DFT results

trigonal Zr2HfPb3O9 in P3m1 | r²SCAN | theoretical band gap: 3.53 eV
tetragonal Ge2CO2 in I-4m2 | GW (G0W0@PBE) | theoretical band gap: 2.83 eV